According to DFT (r2SCAN), NaCl-type ThGe has a ΔEf of -0.9 eV/atom.

At the hybrid DFT (HSE06) level, Ag2Mn2InS6 in C2/m shows a calculated VBM–CBM gap of 0.0 eV.

At the DFT (r2SCAN) level, Sc2Pd2Si3 in Cmcm shows a bulk modulus K of 138 GPa.

At the r2SCAN+rVV10 level, SnBr4·5H2O in C2/c shows a C46 of -1.7 GPa.

According to DFT (r2SCAN), Ba6Au3N2 in I4/mmm has a mean atomic volume of 34 Å³/atom.

At the r2SCAN+rVV10 level, C16H10Cl4O6Zn in P-1 shows a C11 of 23.4 GPa, a C12 of 9.5 GPa, a C13 of 14.5 GPa, a C22 of 28.4 GPa, a C23 of 9.6 GPa and a C33 of 24.9 GPa.

According to DFT (r2SCAN), Sr2Au4In3Sn in P-4m2 has an Au–In nearest-neighbor distance of 2.70 Å, an Au–Sn nearest-neighbor distance of 2.81 Å and a Sr–Au nearest-neighbor distance of 3.60 Å.

According to DFT (r2SCAN), LiLa4RhO8 in Cmmm has an energy above the hull (EAH) of 17 meV per atom, a cohesive energy Ec of 6.27 eV/atom and a crystal density of 6.42 g/cm³.

At the r2SCAN+rVV10 level, C14H8O3 in C2/c shows a splitting of the top two valence bands of 0.00 eV.

According to DFT (r2SCAN), Ni2PtIn in P4/mmm has a Ni-projected spin moment magnitude from a calculation with spin-orbit coupling of 0.50 Bohr magnetons and a total spin moment M_spin with spin–orbit coupling (SOC) of 0.94 μB per formula unit.

According to r2SCAN+rVV10, SrScBi2 in R-3m has a mean imaginary dielectric constant ε₂ due to interband transitions at wavelengths of 800 to 2500 nm of 14.

According to r2SCAN+SOC, ordered Hg0.5Cd0.5I2 in P-4m2 has a valence-band spin splitting Δv of 5 meV, a valence-band linear Rashba/Dresselhaus spin-splitting coefficient of 0.18 eV Å, a CB spin splitting of 8 meV and a conduction-band spin-splitting constant α of 0.27 eV Å.